Q: What does DFT-HSE06 give for a (110) slab of intermetallic MnCoPtGa [#216] (6.3 Å thick film)?
A: The density of states within about 0.2 eV of the Fermi energy is 0.344 states/eV per atom, the spin polarization around the Fermi energy is -4.89 % and the highest spin magnetic moment among all atomic sites is 4.308 μ_B.

Q: What does DFT (LDA) give for ordered MgZnSi0.5Ge0.5O4 [#8] (remark: doubtful: it includes the strain energy of another functional's geometry)?
A: The formation energy is -2.29 eV/atom.

Task: estimate the r²SCAN+SOC result for Cu_Pt in platinum gallium germanide PtGaGe [#216] (substituted fraction x = 1/8).
Answer: substitution energy 1.49 eV

Task: estimate the WC result for ZrNbNO3 [P21].
Answer: hole effective mass (harmonic mean over directions) 1.609 m_0

Task: estimate the DFT-r2SCAN result for the silver thallium oxide AgTlO2 [#166].
Answer: density of states within about 0.4 eV of the Fermi energy 0.248 states/eV per atom

Task: estimate the DFT-PBEsol result for a slab model of the (100) surface of barium palladium germanide BaPdGe3 (about 9 Å thick, with nickel in place of the outermost palladium).
Answer: calculated energy band gap 0.00 eV

Q: What does DFT-r2SCAN give for Hf_Mo in dimolybdenum carbide (Mo2C) [#162] (substituted fraction x = 1/18)?
A: The unit-cell parameter a is 5.225 Å, the unit-cell parameter c is 4.793 Å, the average bond length at the dopant site (3 nearest neighbors) is 2.201 Å and the volumetric strain based on volume per atom is 1.273 %.

Q: What does DFT-PBEsol give for a (100) slab of dimanganese boride (Mn2B) [#140] (5.0 Å thick film)?
A: The ⟨dNN⟩ is 2.088 Å, the film thickness (nucleus to nucleus) is 4.116 Å and the shortest interatomic distance is 2.035 Å.

Task: estimate the DFT-PBEsol result for Hf4Zr2GaSb2 [Amm2].
Answer: mean atomic volume 20.8 Å³/atom

Task: estimate the DFT-r2SCAN result for the cesium gallium phosphide Cs3GaP2 [#14].
Answer: formation energy -0.58 eV/atom

Task: estimate the DFT-HSE06 result for Sn_Se in zinc-blende mercury selenide [#216] (12.5% Sn-doped).
Answer: calculated highest occupied to lowest unoccupied eigenvalue gap 0.000 eV

Task: estimate the DFT-PBEsol result for a (110) slab of intermetallic Zr2Al3 [#83] (14.0 Å thick film).
Answer: workfunction 3.70 eV

Task: estimate the DFT-HSE06 result for neutral Ca_Li in lithium calcium arsenide LiCaAs [#129] (periodic cell with 24 atoms) (remark: doubtful: a missing or small moment may come from starting with too little spin, or none).
Answer: total spin moment ms of the cell 0.000 μ_B and highest spin magnetic moment among all atomic sites 0.000 μ_B

Q: What does DFT-HSE06 give for Li_Pd in intermetallic ErPdCu4 [#216] (substituted fraction x = 1/4)?
A: The density of states within about 0.4 eV of the Fermi energy is 0.399 states/eV per atom, the spin polarization around the Fermi energy is 3.37 %, the total spin moment ms of the cell is 13.67 μ_B and the highest spin magnetic moment among all atomic sites is 3.087 μ_B.

Q: What does v2-sregTM give for a (100) slab of Pd8SbP2 [#12] (3.5 Å thick film)?
A: The density of states within about 0.2 eV of the Fermi energy is 0.798 states/eV per atom.

Q: What does DFT-HSE06 give for a sheet of WSeTe [Pmmn] (2 layers)?
A: The VBM depth below vacuum is 5.10 eV.

Q: What does DFT-HSE06 give for a (010) slab of Ba4GeBr4 [#12] (9.5 Å thick film)?
A: The ⟨dNN⟩ is 3.163 Å, the film thickness (nucleus to nucleus) is 7.330 Å and the shortest interatomic distance is 3.061 Å.

Q: What does HISS give for a (110) slab of Ga2SiSe [#122] (6.0 Å thick film)?
A: The electron affinity χ is 4.63 eV.

Q: What does PET-OMat-S (machine-learned potential) give for neutral Va_N (next to 2 In and 4 Sc) in scandium indium aluminum nitride Sc3In2AlN6 [#10] (supercell size: 24 atoms, reference: pure elements)?
A: The defect formation energy is 2.19 eV.

Task: estimate the DFT-r2SCAN result for a (100) film of Co2PtNi3Al6 (about 12 Å thick ({102} on the underlying tetragonal axes), with Ir for the outermost Co).
Answer: total magnetic moment per atom 0.08 μB per atom

Q: What does PET-OMat-S (machine-learned potential) give for Ga_In in ordered In0.4Al0.6Sb [#8] (substituted fraction x = 1/6)?
A: The substitution energy is -0.07 eV.

Task: estimate the DFT-HSE06 result for a neutral S vacancy (site 4 of 4) in Sn4S6SeTe [Cm] (24-atom cell).
Answer: calculated max. energy gap near EF 0.639 eV and calculated highest occupied to lowest unoccupied eigenvalue gap 0.639 eV

Q: What does DFT-PBEsol give for Ga_Zn (next to 3 Au, 4 Pt and 5 Zn) in intermetallic Pt2AuZn6 [#12] (substituted fraction x = 1/24)?
A: The density of states within about 0.4 eV of the Fermi energy is 0.260 states/eV per atom.

Task: estimate the PET-OMat-S (machine-learned potential) result for Zr4RuOs3Fe4Sn4 [#215].
Answer: mean atomic volume 16.3 Å³/atom